{"compound": "gas-phase reaction MoCpEt(CO)3 + H2 → MoCpH(CO)3 + C2H6", "method": "transition-state theory on PBE0-D3(BJ)", "remark": "not checked against measurements; oxidative addition wasn't searched", "log10 of the pseudo-first-order rate constant in s⁻¹ at 100 Pa of co-reactant and 200 °C": -15.5, "log10 of the pseudo-first-order rate constant in s⁻¹ at 100 Pa of co-reactant and 300 °C": -12.0, "log10 of the pseudo-first-order rate constant in s⁻¹ at 100 Pa of co-reactant and 400 °C": -9.5}
{"compound": "gas-phase reaction Zr(NMe2)4 + NH3 → Zr(NH2)(NMe2)3 + HNMe2", "method": "transition-state theory on ωB97M(2)//PBE0-D3(BJ)", "remark": "not checked against measurements; the barrier from the reactants' complex may be much higher", "log10 of the pseudo-first-order rate constant in s⁻¹ at 100 Pa of co-reactant and 200 °C": 0.1, "log10 of the pseudo-first-order rate constant in s⁻¹ at 100 Pa of co-reactant and 300 °C": 0.4, "log10 of the pseudo-first-order rate constant in s⁻¹ at 100 Pa of co-reactant and 400 °C": 0.7}
{"compound": "gas-phase reaction Zr(NEtMe)4 + NH3 → Zr(NH2)(NEtMe)3 + HNEtMe", "method": "transition-state theory on r²SCAN-D4//PBE0-D3(BJ)", "remark": "not checked against measurements; the barrier from the reactants' complex may be much higher", "log10 of the pseudo-first-order rate constant in s⁻¹ at 100 Pa of co-reactant and 200 °C": 0.3, "log10 of the pseudo-first-order rate constant in s⁻¹ at 100 Pa of co-reactant and 300 °C": 0.5, "log10 of the pseudo-first-order rate constant in s⁻¹ at 100 Pa of co-reactant and 400 °C": 0.8}
{"compound": "gas-phase reaction Hf(NEt2)4 + HF → HfF(NEt2)3 + HNEt2", "method": "transition-state theory on ωB97M(2)//PBE0-D3(BJ)", "remark": "not checked against measurements; the reactants first form a complex; the barrier from the reactants' complex may be much higher", "log10 of the pseudo-first-order rate constant in s⁻¹ at 100 Pa of co-reactant and 200 °C": 6.0, "log10 of the pseudo-first-order rate constant in s⁻¹ at 100 Pa of co-reactant and 300 °C": 5.3, "log10 of the pseudo-first-order rate constant in s⁻¹ at 100 Pa of co-reactant and 400 °C": 4.8}
{"compound": "the gas-phase reaction MoF4 + NH3 → MoF3(NH2) + HF", "method": "transition-state theory on CCSD(T)//PBE0-D3(BJ)", "remark": "not checked against measurements; the saddle lies below the separated products; the barrier from the reactants' complex may be much higher", "log10 of the pseudo-first-order rate constant in s⁻¹ at 100 Pa of co-reactant and 200 °C": 1.6, "log10 of the pseudo-first-order rate constant in s⁻¹ at 100 Pa of co-reactant and 300 °C": 1.9, "log10 of the pseudo-first-order rate constant in s⁻¹ at 100 Pa of co-reactant and 400 °C": 2.1}
{"compound": "gas-phase reaction NbMe5 + NH3 → NbMe4(NH2) + CH4", "method": "transition-state theory on CCSD(T)//PBE0-D3(BJ)", "remark": "not checked against measurements; the barrier from the reactants' complex may be much higher", "log10 of the pseudo-first-order rate constant in s⁻¹ at 100 Pa of co-reactant and 200 °C": -3.3, "log10 of the pseudo-first-order rate constant in s⁻¹ at 100 Pa of co-reactant and 300 °C": -2.4, "log10 of the pseudo-first-order rate constant in s⁻¹ at 100 Pa of co-reactant and 400 °C": -1.7}
{"compound": "gas-phase reaction La(iPrCp)3 + HF → La(iPrCp)2F + iPrCpH", "method": "transition-state theory on ωB97M-V//PBE0-D3(BJ)", "remark": "not checked against measurements; the saddle lies below the separated products; the reactants first form a complex; the barrier from the reactants' complex may be much higher", "log10 of the pseudo-first-order rate constant in s⁻¹ at 100 Pa of co-reactant and 200 °C": 4.5, "log10 of the pseudo-first-order rate constant in s⁻¹ at 100 Pa of co-reactant and 300 °C": 4.2, "log10 of the pseudo-first-order rate constant in s⁻¹ at 100 Pa of co-reactant and 400 °C": 3.9}
{"compound": "gas-phase reaction OsCp2 + HF → OsCpF + CpH", "method": "transition-state theory on ωB97M(2)//PBE0-D3(BJ)", "remark": "not checked against measurements; the saddle lies below the separated products; the barrier from the reactants' complex may be much higher", "log10 of the pseudo-first-order rate constant in s⁻¹ at 100 Pa of co-reactant and 200 °C": -20.4, "log10 of the pseudo-first-order rate constant in s⁻¹ at 100 Pa of co-reactant and 300 °C": -15.2, "log10 of the pseudo-first-order rate constant in s⁻¹ at 100 Pa of co-reactant and 400 °C": -12.1}
{"compound": "the gas-phase reaction WF6 + H2O → WF5(OH) + HF", "method": "transition-state theory on ωB97M-V//PBE0-D3(BJ)", "remark": "not checked against measurements; the barrier from the reactants' complex may be much higher", "log10 of the pseudo-first-order rate constant in s⁻¹ at 100 Pa of co-reactant and 200 °C": -5.1, "log10 of the pseudo-first-order rate constant in s⁻¹ at 100 Pa of co-reactant and 300 °C": -3.7, "log10 of the pseudo-first-order rate constant in s⁻¹ at 100 Pa of co-reactant and 400 °C": -2.7}
{"compound": "gas-phase reaction WO2Br2 + SiH4 → WO2HBr + SiH3Br", "method": "transition-state theory on ωB97M-V//PBE0-D3(BJ)", "remark": "not checked against measurements", "log10 of the pseudo-first-order rate constant in s⁻¹ at 100 Pa of co-reactant and 200 °C": -9.2, "log10 of the pseudo-first-order rate constant in s⁻¹ at 100 Pa of co-reactant and 300 °C": -7.1, "log10 of the pseudo-first-order rate constant in s⁻¹ at 100 Pa of co-reactant and 400 °C": -5.6}
{"compound": "gas-phase reaction Sn(iPr)(NMe2)3 + HF → SnF(NMe2)3 + C3H8", "method": "transition-state theory on CCSD(T)//PBE0-D3(BJ)", "remark": "not checked against measurements; the barrier from the reactants' complex may be much higher", "log10 of the pseudo-first-order rate constant in s⁻¹ at 100 Pa of co-reactant and 200 °C": -8.6, "log10 of the pseudo-first-order rate constant in s⁻¹ at 100 Pa of co-reactant and 300 °C": -6.6, "log10 of the pseudo-first-order rate constant in s⁻¹ at 100 Pa of co-reactant and 400 °C": -5.2}
{"compound": "the gas-phase reaction IrF3 + H2 → IrHF2 + HF", "method": "transition-state theory on ωB97M(2)//PBE0-D3(BJ)", "remark": "not checked against measurements; oxidative addition wasn't searched", "log10 of the pseudo-first-order rate constant in s⁻¹ at 100 Pa of co-reactant and 200 °C": 2.3, "log10 of the pseudo-first-order rate constant in s⁻¹ at 100 Pa of co-reactant and 300 °C": 2.6, "log10 of the pseudo-first-order rate constant in s⁻¹ at 100 Pa of co-reactant and 400 °C": 2.8}
{"compound": "gas-phase reaction Ta(NtBu)(NEtMe)3 + SiH4 → Ta(NtBu)H(NEtMe)2 + SiH3(NEtMe)", "method": "transition-state theory on r²SCAN-D4//PBE0-D3(BJ)", "remark": "not checked against measurements; the saddle lies below the separated products", "log10 of the pseudo-first-order rate constant in s⁻¹ at 100 Pa of co-reactant and 200 °C": -3.7, "log10 of the pseudo-first-order rate constant in s⁻¹ at 100 Pa of co-reactant and 300 °C": -2.8, "log10 of the pseudo-first-order rate constant in s⁻¹ at 100 Pa of co-reactant and 400 °C": -2.2}
{"compound": "gas-phase reaction Rh(dmap)3 + H2 → RhH(dmap)2 + Hdmap", "system": "dmap: 1-dimethylamino-2-propoxo", "method": "transition-state theory on r²SCAN-D4//PBE0-D3(BJ)", "remark": "not checked against measurements; oxidative addition wasn't searched", "log10 of the pseudo-first-order rate constant in s⁻¹ at 100 Pa of co-reactant and 200 °C": -2.1, "log10 of the pseudo-first-order rate constant in s⁻¹ at 100 Pa of co-reactant and 300 °C": -1.0, "log10 of the pseudo-first-order rate constant in s⁻¹ at 100 Pa of co-reactant and 400 °C": -0.2}
{"compound": "gas-phase reaction ScCp3 + NH3 → ScCp2(NH2) + CpH", "method": "transition-state theory on r²SCAN-D4//PBE0-D3(BJ)", "remark": "not checked against measurements; the saddle lies below the separated products; the barrier from the reactants' complex may be much higher", "log10 of the pseudo-first-order rate constant in s⁻¹ at 100 Pa of co-reactant and 200 °C": 1.3, "log10 of the pseudo-first-order rate constant in s⁻¹ at 100 Pa of co-reactant and 300 °C": 1.5, "log10 of the pseudo-first-order rate constant in s⁻¹ at 100 Pa of co-reactant and 400 °C": 1.7}
{"compound": "gas-phase reaction MoO2Cl2 + H2 → MoO2HCl + HCl", "method": "transition-state theory on r²SCAN-D4//PBE0-D3(BJ)", "remark": "not checked against measurements", "log10 of the pseudo-first-order rate constant in s⁻¹ at 100 Pa of co-reactant and 200 °C": -11.7, "log10 of the pseudo-first-order rate constant in s⁻¹ at 100 Pa of co-reactant and 300 °C": -8.9, "log10 of the pseudo-first-order rate constant in s⁻¹ at 100 Pa of co-reactant and 400 °C": -7.0}